Sc4Nb4F27 (scandium niobium fluoride) [I4/mmm, #139], (001)-oriented surface by DFT (r2SCAN) → surface formation energy 0.11 J m-2
Cu3Cr2IrO6 (copper chromium iridium oxide) [C2/m, #12] by r²SCAN+U (remark: the magnetic order is undecided) → net spin moment 0.50 μB per atom